* dissociation of adsorbed CH3CH2CH2 into adsorbed CH3CHCH2 and H on Rh(100): harmonic transition-state theory on r2SCAN+rVV10//rev-vdW-DF2 (remark: the same calculation in rev-vdW-DF2 missed its lab check on barriers) log10 of the forward rate constant in s⁻¹ (200 °C) 10.7, log10 of the forward rate constant in s⁻¹ (300 °C) 11.1, log10 of the forward rate constant in s⁻¹ (400 °C) 11.3, log10 of the backward rate constant in s⁻¹ (300 °C, per site at unit coverages) 5.3
* Al3Ni2 in P-3m1, Ta atom occupying a Ni lattice site (Ta_Ni): optB86b-vdW on r2SCAN geometries (remark: not checked against measurements; may not be converged with the cell's size) solution energy (against bulk Ta and bulk Ni) 3.93 eV